Relaxed structures from a DFT study of Si3H8 adsorbed on Si-terminated C54-TiSi2(111) precovered with 3.7 N(CH3)2 per nm²

They can include metastable forms and reference structures, such as a clean host or a free molecule. Learned potentials proposed many of the starting structures, and made any amorphous part.

A slab (C10H38N5Si51Ti24), relaxed in rev-vdW-DF2 with the first 30 atoms held:
128
Lattice="11.8869 0 0 -3.2621 11.4608 0 0 0 27.5" pbc="T T F"
Si 0.07 2.651 6
Si 6.014 2.651 6
Si 2.945 6.471 6
Si 8.889 6.471 6
Si -0.123 10.292 6
Si 5.82 10.292 6
Si 3.042 1.896 6.934
Si 8.986 1.896 6.934
Si -0.026 5.716 6.934
Si 5.917 5.716 6.934
Si 2.849 9.536 6.934
Si 8.792 9.536 6.934
Ti 5.072 0.384 7.256
Ti 11.016 0.384 7.256
Ti 2.004 4.204 7.256
Ti 7.947 4.204 7.256
Ti -1.065 8.024 7.256
Ti 4.879 8.024 7.256
Ti -0.968 3.448 8.19
Ti 4.975 3.448 8.19
Ti 1.907 7.269 8.19
Ti 7.85 7.269 8.19
Ti -1.162 11.089 8.19
Ti 4.782 11.089 8.19
Si 1.062 1.936 8.512
Si 7.005 1.936 8.512
Si 3.937 5.757 8.512
Si 9.88 5.757 8.512
Si 0.868 9.577 8.512
Si 6.812 9.577 8.512
Si 3.999 1.212 9.45
Si 6.857 5.024 9.445
Si 3.795 8.838 9.445
Si 9.929 1.201 9.453
Si 0.915 5.014 9.453
Si -2.151 8.85 9.454
Si 2.924 3.457 9.742
Si 8.866 3.457 9.721
Si -0.143 7.265 9.703
Si 5.797 7.279 9.74
Si 2.734 11.094 9.71
Si 8.663 11.099 9.736
Si -0.225 10.342 10.54
Si -0.05 2.727 10.572
Si 5.905 2.702 10.585
Si 2.839 6.543 10.56
Si 8.764 6.511 10.574
Si 5.698 10.364 10.559
Ti 1.995 1.177 11.129
Ti 7.938 1.196 11.136
Ti 4.866 5.002 11.12
Ti 1.802 8.825 11.094
Ti 7.728 8.806 11.112
Ti -1.078 5.031 11.151
Ti 4.985 0.416 11.875
Ti 7.82 4.196 11.897
Ti -1.161 8.03 11.868
Ti 10.912 0.39 12.002
Ti 1.92 4.193 12.008
Ti 4.771 8.026 11.998
Si -2.255 10.316 12.149
Si 3.995 2.7 12.198
Si 9.873 2.759 12.233
Si 6.842 6.512 12.202
Si 0.874 6.564 12.188
Si 3.731 10.395 12.208
Si 0.312 2.373 12.924
Si 3.187 6.181 12.91
Si 6.048 10.011 12.902
Si 0.06 10.217 12.903
Si 9.118 6.344 13.119
Si 6.274 2.49 13.181
N 1.156 3.439 14.123
N 3.949 7.308 14.105
N 6.906 11.048 14.111
H 2.316 8.665 14.222
H 8.595 0.992 14.337
H -0.431 4.838 14.308
H 8.351 9.513 14.425
H 2.619 1.933 14.479
H 5.457 5.872 14.522
H -0.66 7.441 14.66
C 9.382 0.516 14.936
H 4.811 0.729 14.888
N 6.328 2.187 14.91
C 0.354 4.38 14.922
N 9.331 6.533 14.86
C 3.089 8.228 14.867
C 2.131 2.766 15.004
C 4.915 6.683 15.028
C 7.871 10.337 14.973
H 7.936 3.498 15.214
H 10.043 1.302 15.343
H 2.911 3.483 15.319
H 1.006 5.178 15.318
H 3.7 9.049 15.282
H 8.656 11.038 15.307
H 7.492 5.68 15.385
C -1.448 7.285 15.417
H 5.645 7.438 15.366
C 5.492 1.227 15.597
H 2.6 7.695 15.705
C 7.209 2.915 15.799
H -0.122 3.859 15.776
H -1.766 8.284 15.781
H 5.649 11.441 15.784
H 1.626 2.371 15.906
C 8.33 6.208 15.854
H 4.396 6.268 15.913
H 7.357 9.922 15.862
H -0.787 10.893 15.97
H 6.103 0.441 16.087
H -1.001 6.746 16.276
H 7.938 7.121 16.347
H 4.883 1.714 16.386
H 7.77 2.223 16.459
H 6.648 3.61 16.458
H 8.752 5.56 16.649
Si -0.649 10.914 17.462
H 2.364 9.82 17.599
H 0.72 8.038 17.678
H 3.003 0.838 17.88
H 8.721 9.046 18.135
Si 1.03 9.424 18.142
H 8.154 11.404 18.201
Si -2.674 10.401 18.53
H 1.113 9.411 19.634
H -2.458 10.411 20.009

A slab (C10H38N5Si51Ti24), relaxed in rev-vdW-DF2 with the first 30 atoms held:
128
Lattice="11.8869 0 0 -3.2621 11.4608 0 0 0 27.5" pbc="T T F"
Si 0.07 2.651 6
Si 6.014 2.651 6
Si 2.945 6.471 6
Si 8.889 6.471 6
Si -0.123 10.292 6
Si 5.82 10.292 6
Si 3.042 1.896 6.934
Si 8.986 1.896 6.934
Si -0.026 5.716 6.934
Si 5.917 5.716 6.934
Si 2.849 9.536 6.934
Si 8.792 9.536 6.934
Ti 5.072 0.384 7.256
Ti 11.016 0.384 7.256
Ti 2.004 4.204 7.256
Ti 7.947 4.204 7.256
Ti -1.065 8.024 7.256
Ti 4.879 8.024 7.256
Ti -0.968 3.448 8.19
Ti 4.975 3.448 8.19
Ti 1.907 7.269 8.19
Ti 7.85 7.269 8.19
Ti -1.162 11.089 8.19
Ti 4.782 11.089 8.19
Si 1.062 1.936 8.512
Si 7.005 1.936 8.512
Si 3.937 5.757 8.512
Si 9.88 5.757 8.512
Si 0.868 9.577 8.512
Si 6.812 9.577 8.512
Si 3.999 1.212 9.449
Si 6.857 5.024 9.444
Si 3.796 8.838 9.446
Si 9.928 1.201 9.452
Si 0.916 5.015 9.453
Si -2.151 8.849 9.455
Si 2.923 3.456 9.74
Si 8.866 3.457 9.721
Si -0.143 7.265 9.704
Si 5.797 7.279 9.741
Si 2.735 11.094 9.711
Si 8.662 11.098 9.735
Si -0.224 10.342 10.537
Si -0.05 2.726 10.57
Si 5.906 2.702 10.585
Si 2.84 6.545 10.562
Si 8.764 6.509 10.574
Si 5.7 10.363 10.566
Ti 1.994 1.176 11.126
Ti 7.939 1.197 11.133
Ti 4.866 5.002 11.118
Ti 1.802 8.827 11.093
Ti 7.729 8.804 11.115
Ti -1.077 5.03 11.151
Ti 4.986 0.415 11.874
Ti 7.818 4.195 11.897
Ti -1.162 8.027 11.87
Ti 10.913 0.39 12.001
Ti 1.92 4.19 12.007
Ti 4.77 8.028 12.001
Si -2.256 10.315 12.147
Si 3.996 2.698 12.194
Si 9.874 2.761 12.231
Si 6.839 6.51 12.202
Si 0.876 6.562 12.188
Si 3.737 10.398 12.211
Si 0.312 2.374 12.921
Si 3.195 6.169 12.91
Si 6.059 10.01 12.916
Si 0.058 10.214 12.897
Si 9.112 6.348 13.121
Si 6.273 2.491 13.183
N 1.162 3.429 14.125
N 3.934 7.316 14.1
N 6.923 11.061 14.115
H 2.25 8.61 14.191
H 8.604 1 14.322
H -0.417 4.834 14.317
H 2.622 1.917 14.465
H 5.461 5.911 14.54
H 8.373 9.536 14.453
H -0.7 7.456 14.683
H 4.819 0.683 14.834
C 3.049 8.229 14.841
C 9.4 0.546 14.924
N 6.31 2.165 14.911
C 0.368 4.373 14.928
N 9.305 6.516 14.865
C 2.139 2.747 14.999
C 4.908 6.722 15.034
C 7.899 10.373 14.986
H 3.63 9.09 15.214
H 10.06 1.348 15.301
H 2.923 3.46 15.313
H 7.912 3.471 15.255
H 1.026 5.169 15.321
H 8.689 11.081 15.295
H 7.471 5.642 15.369
C -1.48 7.263 15.44
H 5.628 7.491 15.361
C 5.5 1.159 15.558
H 2.589 7.706 15.703
H 8.944 0.03 15.79
C 7.184 2.872 15.823
H -0.106 3.855 15.784
C 8.304 6.167 15.849
H -1.812 8.244 15.84
H 1.637 2.348 15.901
H 4.394 6.313 15.927
H 7.396 9.982 15.891
H 6.133 0.358 15.997
H 0.858 9.959 16.053
H -1.019 6.703 16.277
H 4.892 1.589 16.381
H 7.904 7.07 16.357
H 7.744 2.166 16.467
H 6.619 3.55 16.496
H 8.726 5.508 16.635
H 4.866 9.844 17.182
Si 0.543 9.749 17.498
H 0.367 8.285 17.742
H -0.745 10.441 17.812
H 4.121 7.952 18.492
Si 4.304 9.436 18.505
H 5.698 0.527 18.81
Si 2.255 10.506 18.914
H 5.302 9.782 19.561
H 1.853 10.197 20.324

A slab (C10H38N5Si51Ti24), relaxed in rev-vdW-DF2 with the first 30 atoms held:
128
Lattice="11.8869 0 0 -3.2621 11.4608 0 0 0 27.5" pbc="T T F"
Si 0.07 2.651 6
Si 6.014 2.651 6
Si 2.945 6.471 6
Si 8.889 6.471 6
Si -0.123 10.292 6
Si 5.82 10.292 6
Si 3.042 1.896 6.934
Si 8.986 1.896 6.934
Si -0.026 5.716 6.934
Si 5.917 5.716 6.934
Si 2.849 9.536 6.934
Si 8.792 9.536 6.934
Ti 5.072 0.384 7.256
Ti 11.016 0.384 7.256
Ti 2.004 4.204 7.256
Ti 7.947 4.204 7.256
Ti -1.065 8.024 7.256
Ti 4.879 8.024 7.256
Ti -0.968 3.448 8.19
Ti 4.975 3.448 8.19
Ti 1.907 7.269 8.19
Ti 7.85 7.269 8.19
Ti -1.162 11.089 8.19
Ti 4.782 11.089 8.19
Si 1.062 1.936 8.512
Si 7.005 1.936 8.512
Si 3.937 5.757 8.512
Si 9.88 5.757 8.512
Si 0.868 9.577 8.512
Si 6.812 9.577 8.512
Si 4.009 1.216 9.44
Si 6.823 5.043 9.424
Si 0.929 5.056 9.435
Si 9.886 1.2 9.476
Si -2.148 8.844 9.454
Si 3.795 8.85 9.461
Si 2.902 3.474 9.713
Si 8.861 3.468 9.74
Si -0.134 7.304 9.742
Si 5.803 7.29 9.736
Si 2.744 11.095 9.734
Si 8.671 11.088 9.69
Si 8.782 6.574 10.55
Si 5.966 2.694 10.561
Si 0.031 2.752 10.555
Si 2.818 6.547 10.586
Si -0.245 10.32 10.558
Si 5.668 10.351 10.597
Ti 1.998 1.142 11.036
Ti -1.058 5.042 11.111
Ti 7.732 8.847 11.132
Ti 4.851 4.999 11.187
Ti 1.792 8.865 11.18
Ti 7.981 1.206 11.412
Ti 10.905 0.316 11.848
Ti 4.939 0.407 11.876
Ti 4.787 8.058 11.902
Ti 1.826 4.226 11.977
Ti 7.9 4.184 12.031
Ti -1.168 8.055 11.968
Si 3.753 2.673 12.063
Si 10.057 2.728 12.084
Si 0.939 6.583 12.246
Si 6.799 6.557 12.199
Si -2.162 10.363 12.199
Si 3.732 10.335 12.26
Si 0.45 2.115 12.898
Si 5.93 2.699 12.929
Si 9.173 6.192 12.877
Si 3.238 6.191 13.089
Si 0.113 10.117 13.075
Si 6.052 10.215 13.178
H 8.071 0.995 13.477
H 8.344 4.155 13.833
Si 8.274 2.477 14.029
N 1.146 3.295 14.081
N 9.76 7.378 14.101
H 7.897 8.405 14.129
H -0.656 4.38 14.306
H 2.864 2.08 14.437
H 9.709 2.318 14.5
H 5.483 5.301 14.553
H -0.28 6.479 14.578
H 2.313 9.551 14.742
N 3.593 6.195 14.821
C 8.73 8.166 14.798
N 0.338 10.262 14.817
C 0.169 4.003 14.924
N 6.055 10.166 14.931
C 2.235 2.816 14.956
H 10.874 0.11 15.074
C -1.087 7.02 15.077
H 4.539 8.726 15.079
H 9.167 9.106 15.164
H -1.592 11.021 15.175
H 2.866 3.668 15.254
H 0.667 4.843 15.427
C 4.832 5.665 15.362
H 1.776 7.088 15.379
C 1.64 10.076 15.434
H -0.664 7.946 15.5
H -0.244 3.328 15.697
H 8.333 7.597 15.662
C 5.161 9.358 15.731
C -0.668 10.781 15.724
H 2.116 11.036 15.709
C 6.934 11 15.73
C 2.68 6.668 15.841
H 1.816 2.343 15.863
H -1.5 6.403 15.898
H 5.388 6.428 15.939
H 4.63 4.817 16.047
H 2.943 0.238 16.228
Si 7.438 2.834 16.244
H 9.623 0.262 16.343
H 7.365 4.336 16.339
H 5.73 8.696 16.416
H 1.546 9.475 16.359
H 4.494 9.985 16.358
H 7.545 10.389 16.424
H 4.324 2.004 16.478
H 2.384 5.849 16.528
H 3.146 7.457 16.463
H -0.911 10.045 16.518
H 8.574 2.446 17.156
Si 5.531 2.04 17.353
H 5.75 0.662 17.891
H 5.222 2.936 18.513

A slab (C10H38N5Si51Ti24), relaxed in rev-vdW-DF2 with the first 30 atoms held:
128
Lattice="11.8869 0 0 -3.2621 11.4608 0 0 0 27.5" pbc="T T F"
Si 0.07 2.651 6
Si 6.014 2.651 6
Si 2.945 6.471 6
Si 8.889 6.471 6
Si -0.123 10.292 6
Si 5.82 10.292 6
Si 3.042 1.896 6.934
Si 8.986 1.896 6.934
Si -0.026 5.716 6.934
Si 5.917 5.716 6.934
Si 2.849 9.536 6.934
Si 8.792 9.536 6.934
Ti 5.072 0.384 7.256
Ti 11.016 0.384 7.256
Ti 2.004 4.204 7.256
Ti 7.947 4.204 7.256
Ti -1.065 8.024 7.256
Ti 4.879 8.024 7.256
Ti -0.968 3.448 8.19
Ti 4.975 3.448 8.19
Ti 1.907 7.269 8.19
Ti 7.85 7.269 8.19
Ti -1.162 11.089 8.19
Ti 4.782 11.089 8.19
Si 1.062 1.936 8.512
Si 7.005 1.936 8.512
Si 3.937 5.757 8.512
Si 9.88 5.757 8.512
Si 0.868 9.577 8.512
Si 6.812 9.577 8.512
Si 3.999 1.212 9.45
Si 6.856 5.023 9.445
Si 3.797 8.838 9.446
Si 9.929 1.201 9.453
Si 0.915 5.014 9.453
Si -2.151 8.849 9.454
Si 2.924 3.456 9.739
Si 8.865 3.457 9.721
Si -0.143 7.265 9.703
Si 5.797 7.279 9.741
Si 2.735 11.093 9.71
Si 8.663 11.099 9.736
Si -0.225 10.341 10.537
Si -0.05 2.725 10.572
Si 5.905 2.702 10.586
Si 2.838 6.543 10.56
Si 8.764 6.508 10.572
Si 5.701 10.366 10.566
Ti 1.995 1.175 11.128
Ti 7.937 1.197 11.132
Ti -1.078 5.03 11.15
Ti 4.863 5.002 11.12
Ti 1.803 8.826 11.095
Ti 7.73 8.804 11.112
Ti 4.987 0.413 11.874
Ti 7.816 4.191 11.898
Ti -1.165 8.027 11.869
Ti 10.911 0.39 12.004
Ti 1.921 4.194 12.003
Ti 4.772 8.024 12.002
Si -2.257 10.315 12.149
Si 3.996 2.698 12.193
Si 9.873 2.76 12.235
Si 6.841 6.507 12.201
Si 0.872 6.564 12.187
Si 3.742 10.395 12.206
Si 0.314 2.376 12.924
Si 3.183 6.186 12.912
Si 6.069 9.992 12.911
Si 0.058 10.214 12.897
Si 9.12 6.324 13.113
Si 6.269 2.487 13.188
N 1.167 3.447 14.115
N 3.941 7.311 14.113
N 6.905 11.056 14.113
H 2.308 8.669 14.223
H 8.537 0.938 14.31
H -0.419 4.845 14.309
H 2.635 1.944 14.462
H 5.447 5.874 14.528
H 8.389 9.569 14.463
H -0.693 7.452 14.666
C 9.35 0.519 14.915
H 4.79 0.698 14.852
N 6.306 2.157 14.915
C 0.374 4.393 14.917
N 9.328 6.484 14.856
C 3.082 8.237 14.87
C 2.154 2.78 14.988
C 4.908 6.687 15.034
C 7.893 10.396 14.99
H 9.978 1.347 15.286
H 7.932 3.435 15.255
H 2.937 3.5 15.288
H 1.03 5.196 15.297
H 3.694 9.062 15.277
H 8.664 11.124 15.297
H 7.497 5.602 15.36
C -1.476 7.264 15.422
H 5.642 7.441 15.369
C 5.472 1.176 15.574
H 2.593 7.712 15.714
C 7.19 2.855 15.825
H -0.09 3.879 15.781
C 8.328 6.131 15.84
H -1.829 8.245 15.795
H 5.652 11.453 15.787
H 1.658 2.393 15.897
H 4.391 6.274 15.922
H 7.397 9.996 15.897
H -0.738 10.906 15.931
H 6.083 0.374 16.039
H -1.011 6.732 16.277
H 7.925 7.032 16.347
H 4.863 1.638 16.38
H 7.734 2.143 16.476
H 6.636 3.548 16.49
H 8.753 5.473 16.625
H -0.488 1.789 17.185
Si -0.404 10.669 17.37
H 1.058 10.38 17.487
H -1.161 9.472 17.849
H 2.934 2.282 18.294
Si -0.102 1.365 18.565
Si 2.218 1.032 18.7
H 11.069 0.089 18.874
H -0.561 2.415 19.523
H 2.574 0.744 20.126

A slab (C10H38N5Si51Ti24), relaxed in rev-vdW-DF2 with the first 30 atoms held:
128
Lattice="11.8869 0 0 -3.2621 11.4608 0 0 0 27.5" pbc="T T F"
Si 0.07 2.651 6
Si 6.014 2.651 6
Si 2.945 6.471 6
Si 8.889 6.471 6
Si -0.123 10.292 6
Si 5.82 10.292 6
Si 3.042 1.896 6.934
Si 8.986 1.896 6.934
Si -0.026 5.716 6.934
Si 5.917 5.716 6.934
Si 2.849 9.536 6.934
Si 8.792 9.536 6.934
Ti 5.072 0.384 7.256
Ti 11.016 0.384 7.256
Ti 2.004 4.204 7.256
Ti 7.947 4.204 7.256
Ti -1.065 8.024 7.256
Ti 4.879 8.024 7.256
Ti -0.968 3.448 8.19
Ti 4.975 3.448 8.19
Ti 1.907 7.269 8.19
Ti 7.85 7.269 8.19
Ti -1.162 11.089 8.19
Ti 4.782 11.089 8.19
Si 1.062 1.936 8.512
Si 7.005 1.936 8.512
Si 3.937 5.757 8.512
Si 9.88 5.757 8.512
Si 0.868 9.577 8.512
Si 6.812 9.577 8.512
Si 4.003 1.206 9.447
Si 9.918 1.196 9.43
Si 0.923 5.042 9.44
Si 6.833 5.042 9.423
Si 3.786 8.843 9.46
Si -2.148 8.85 9.454
Si 2.905 3.461 9.713
Si -0.135 7.296 9.746
Si 5.806 7.285 9.733
Si 2.741 11.086 9.711
Si 8.674 11.094 9.685
Si 8.854 3.466 9.76
Si -0.018 2.721 10.569
Si 5.935 2.724 10.558
Si 2.817 6.556 10.565
Si 8.797 6.581 10.567
Si -0.243 10.321 10.572
Si 5.691 10.308 10.598
Ti 7.94 1.141 11.073
Ti 1.991 1.154 11.069
Ti -1.062 5.017 11.117
Ti 7.742 8.836 11.116
Ti 4.836 5.017 11.17
Ti 1.801 8.859 11.208
Ti 10.894 0.324 11.841
Ti 4.985 0.399 11.864
Ti 4.805 8.067 11.907
Ti 1.871 4.21 11.968
Ti -1.176 8.056 11.982
Si 3.859 2.685 12.086
Si 9.936 2.654 12.166
Ti 7.917 4.153 12.151
Si 6.807 6.55 12.201
Si 0.898 6.553 12.216
Si -2.171 10.367 12.203
Si 3.771 10.366 12.255
Si 0.372 2.207 12.903
Si 6.153 2.493 12.925
Si 9.187 6.171 12.904
Si 3.187 6.242 13.028
Si 0.117 10.134 13.095
Si 6.008 10.381 13.233
H 8.649 4.728 13.76
N 1.194 3.322 14.069
N 9.707 7.373 14.128
H 7.823 8.368 14.112
H -0.515 4.531 14.305
H 2.806 1.968 14.409
Si 8.349 2.899 14.537
H -0.288 6.583 14.629
H 7.887 1.463 14.718
H 5.292 5.385 14.664
N 3.514 6.511 14.74
C 8.643 8.14 14.802
H 2.409 10.239 14.781
N 0.311 10.427 14.825
C 2.263 2.771 14.925
H 9.807 2.76 14.916
C 0.325 4.16 14.904
N 6.057 10.31 14.98
H 10.916 0.211 15.088
C -1.137 7.062 15.119
H 1.785 7.653 15.092
H 4.496 8.935 15.15
H -1.718 10.9 15.149
H 2.978 3.568 15.182
H 9.055 9.085 15.181
H 0.904 5.011 15.29
C 4.654 5.899 15.399
C 1.613 10.572 15.461
H -0.779 8.002 15.567
H 5.078 0.163 15.738
C 2.574 7.132 15.653
H 8.235 7.562 15.653
C -0.779 10.787 15.712
H -0.074 3.587 15.761
C 5.133 9.556 15.795
C 6.966 11.131 15.757
H 1.831 2.368 15.86
H -1.525 6.408 15.925
H 5.27 6.651 15.925
H 2.694 0.283 16.222
H 4.321 5.157 16.153
H 2.103 6.383 16.321
H 3.078 7.866 16.306
H 9.677 0.422 16.357
H 7.272 5.387 16.373
H 1.66 9.966 16.386
H 4.487 10.223 16.402
H 4.732 2.52 16.473
Si 7.604 3.933 16.539
H 5.673 8.89 16.499
H -0.93 10.026 16.504
H 7.561 10.513 16.457
Si 5.787 2.8 17.496
H 8.707 3.89 17.562
H 6.249 1.478 18.026
H 5.135 3.545 18.621
